1. Cu<sub>5</sub>PdZn<sub>6</sub> (space group C2/m, monoclinic), Au substituting for Zn (next to 6 Cu, 2 Pd and 4 Zn), 1 in 18: r2SCAN average DOS within approximately ±0.4 eV of the Fermi level 0.255 states/eV per atom
2. Zr<sub>4</sub>CoAg (space group No. 123), neutral interstitial Co (Co<sub>i</sub>), 24 atoms per supercell: PBEsol average DOS within approximately ±0.4 eV of the Fermi level 0.828 states/eV per atom, total magnetization of the cell 0.000 Bohr magnetons, maximum atom-resolved spin moment 0.000 Bohr magnetons
3. Ti4AuInN2 (space group P-6m2), neutral Au vacancy, 32-atom cell: r2SCAN average DOS within approximately ±0.4 eV of the Fermi level 0.547 states/eV per atom
4. La9ScSn2 (space group P4/mmm), neutral La interstitial, 24-atom cell: PBEsol average DOS within approximately ±0.4 eV of the Fermi level 1.210 states/eV per atom